compound	case	functional	remark	core-level Ga 2p binding-energy shift (relative to its element's mean in the defect-free film) [eV]
melt-quenched amorphous InGaZnO4 (quench rate 270 K/ps)	Ga atom (neighbours O at 1.85, 1.86, 1.86 and 1.93 Å; nearest metal In at 3.05 Å; 2.41 Å from the defect) at an O vacancy (charge +2; the missing O was bonded to 1 In and 2 Ga; nearest metals Ga at 2.1 Å, In at 2.2 Å, Ga at 2.4 Å, Zn at 3.0 Å and Ga at 3.0 Å)	HSE06 ΔSCF on r2SCAN geometries	not checked against measurements; a learned potential made the glass; includes a lasting rearrangement of the glass; without the cell's charged background, about 0.2 eV higher per unit of positive charge	0.52